amorphous In-Ga oxide (In:Ga = 1:5), O atom (bonded to 1 In and 3 Ga at 1.89 to 2.46 Å), defect-free, quenched sample 4
functional: HSE06 on r2SCAN geometries
remark: such values missed their lab check; a learned potential made the glass
quadrupole coupling C_Q of ¹⁷O: -2.24 MHz

amorphous Ga-Zn mixed oxide with a molar Ga-to-Zn ratio of 1:1, O atom (bonded to 1 Ga and 3 Zn; 3.93 Å from the defect) at interstitial H (charge -1; as a hydroxyl; nearest metals Zn at 2.6 Å, Ga at 2.6 Å, Zn at 2.7 Å, Zn at 2.8 Å and Ga at 2.9 Å)
functional: LAK on r2SCAN geometries
remark: such values missed their lab check; a learned potential made the glass; metals trap two of the electrons
quadrupole coupling C_Q of ¹⁷O: 2.96 MHz